Computed values

We ran the RPA on the spins' coupling (on r2SCAN+U's orbitals) on CrOF [No. 31] and found that its lead of parallel spins by the RPA is -10 meV per magnetic atom.
When ZnMnS2 [No. 156] is calculated with the RPA on the spins' coupling (on r2SCAN+U's orbitals), the lead of parallel spins by the RPA is -71 meV per magnetic atom and the coupling across one anion by the RPA is -17.7 meV.